r2SCAN run on carbon (C) [Fd-3m, no. 227], substitutional F atom (FC), -1 charge state with 2 unpaired e⁻ finished: distance of the fluorine atom from its nominal lattice position = 0.47 Å
r2SCAN run on zinc blende aluminium arsenide [F-43m, no. 216], substitutional F impurity at the As site (FAs), uncharged defect, fluorine relaxed away from the ideal site, effectively an interstitial with an adjacent vacancy finished: distance of the fluorine atom from its nominal lattice position = 1.31 Å
r2SCAN run on zinc blende indium monophosphide, substitutional F impurity at the P site (FP), defect charge +2, F relaxes away from the ideal site finished: distance of the fluorine atom from its nominal lattice position = 0.70 Å